First-principles data

- a free-standing (110) film of 8 cation layers cut from polar orthorhombic (Pca21) ZrO2, polar axis c, with 2 × (O replaced by 2 F) on each face per 37 Å² cell: PBEsol on r2SCAN+rVV10 geometries (remark: not checked against measurements) surface energy (mean of both faces, relative to the crystal and free HF and H2O at 0 K) -0.47 J/m2, energy relative to the bulk monoclinic (P21/c) phase and free HF and H2O at 0 K -85.2 meV per cation, energy of the crystal that it was cut from relative to the bulk monoclinic (P21/c) phase 52.3 meV per cation, energy change from the bare film (per O replaced by 2 F, taking up HF and giving off H2O, negative if favorable) -2.321 eV, magnitude of the difference between its faces' vacuum levels 0.01 eV
- unsupported (100) nanosheet comprising 4 cationic layers of orthorhombic Pca21-HfO2, polar axis [001], H2O-covered surfaces (2 H2O/25 Å² each): r2SCAN on r2SCAN+rVV10 geometries (remark: the same calculation in r2SCAN+rVV10 missed its lab check) surface energy (mean of both faces, relative to the crystal and free H2O at 0 K) -0.09 J/m2, energy change from the bare film (per H2O taken up, negative if favorable) -1.376 eV
- a free-standing (001) film of 6 cation layers cut from tetragonal (P42/nmc) Hf0.5Zr0.5O2, indexed on a 3.6 × 3.6 × 5.2 Å cell, Hf and Zr in alternate planes, at -1.5% biaxial strain, bare: r2SCAN on r2SCAN+rVV10 geometries (remark: not checked against measurements) surface energy (mean of both faces, relative to the equally strained crystal) 1.39 J/m2, energy relative to the bulk monoclinic (P21/c) phase without strain 510.2 meV per cation, energy of the equally strained crystal that it was cut from relative to the bulk monoclinic (P21/c) phase without strain 150.2 meV per cation, magnitude of the difference between its faces' vacuum levels 0.00 eV